First-principles data

ScGaAl2O6 (R3, no. 146) by MACE-MPA-0 (machine-learned potential) -> E_f -2.96 eV atom⁻¹
YPb2TaO6 (Amm2, no. 38) by r²SCAN (remark: doubtful: it includes the strain energy of another functional's geometry) -> E_f -2.53 eV atom⁻¹
AuMnSn (F-43m, no. 216), neutral Mn monovacancy, 24 atoms per supercell by BLYP -> density of states within about 0.4 eV of the Fermi energy 0.390 states/eV per atom, near-E_F spin polarization 4.10 %, net μ_spin per cell 26.85 μB, largest atomic spin magnetic moment 3.846 μB
AuCuSb (Pmm2, no. 25), (010) surface, 14.7-Å-thick slab by GGA-PBEsol -> γ_surf 0.73 J/m²